DFT results

1. ordered Mg0.5Cd0.5GeAs2 (space group I-4): r²SCAN electronic contribution to the dielectric constant from r2SCAN 11.67
2. magnesium fluoride (MgF2) (space group Pbca): r²SCAN electronic contribution to the dielectric constant from r2SCAN 2.02; vs experimental value: MgF2 (rutile, P42/mnm): electronic permittivity = 1.9
3. Ba2TaN3 (space group C2/c): r²SCAN electronic contribution to the dielectric constant from r2SCAN 5.68
4. Pb5Zr2Ti3O15 (space group Pmm2): r²SCAN electronic contribution to the dielectric constant from r2SCAN 5.81
5. CuAlSnSe4 (copper aluminum tin selenide) (space group I-4): r²SCAN electronic contribution to the dielectric constant from r2SCAN 8.06
6. double perovskite LuBa2SbO6: r²SCAN electronic contribution to the dielectric constant from r2SCAN 4.03
7. Sr2Sn3O8 (strontium tin oxide) (space group P6_3mc): r²SCAN electronic contribution to the dielectric constant from r2SCAN 3.38
8. tetradymite-type Sb2Te2Se: r²SCAN electronic contribution to the dielectric constant from r2SCAN 28.36
9. orthorhombic Y2W3O12 (space group Pbcn): r²SCAN electronic contribution to the dielectric constant from r2SCAN 2.63
10. ordered Mg0.5Hg0.5Te (space group R3m): r²SCAN electronic contribution to the dielectric constant from r2SCAN 8.54
11. AgIn(SeO4)2 (space group C2/m): r²SCAN electronic contribution to the dielectric constant from r2SCAN 3.21
12. TlSmW2O8 (thallium samarium tungsten oxide) (space group C2/m): r²SCAN electronic contribution to the dielectric constant from r2SCAN 4.57
13. LaPS (space group Pnma): r²SCAN electronic contribution to the dielectric constant from r2SCAN 9.27
14. barium thiocyanate (Ba(SCN)2) (space group C2/c): r²SCAN electronic contribution to the dielectric constant from r2SCAN 3.27
15. AgMoO6As (space group P2_12_12_1): r²SCAN electronic contribution to the dielectric constant from r2SCAN 4.34
16. SmCuS2 (samarium copper sulfide) (space group P2_1/c): r²SCAN electronic contribution to the dielectric constant from r2SCAN 8.59
17. tetragonal calcium titanium oxide perovskite: r²SCAN electronic contribution to the dielectric constant from r2SCAN 5.63; vs experimental value: CaTiO3 (perovskite, Pnma): electronic permittivity = 6.3
18. perovskite sodium antimonate: r²SCAN electronic contribution to the dielectric constant from r2SCAN 3.89
19. Al8Mg8AsO8N7 (space group P1): r²SCAN electronic contribution to the dielectric constant from r2SCAN 3.85
20. ordered ZnSe0.8S0.2 (space group R3m): r²SCAN electronic contribution to the dielectric constant from r2SCAN 6.21
21. CdAg2SiTe4 (space group I-42m): r²SCAN electronic contribution to the dielectric constant from r2SCAN 9.36
22. ordered Mg0.5Zn0.5SiAs2 (space group I-4): r²SCAN electronic contribution to the dielectric constant from r2SCAN 9.89
23. TlAs3O8 (space group P-3): r²SCAN electronic contribution to the dielectric constant from r2SCAN 3.40
24. Bi3SbS6 (space group P2_1/m): r²SCAN electronic contribution to the dielectric constant from r2SCAN 11.48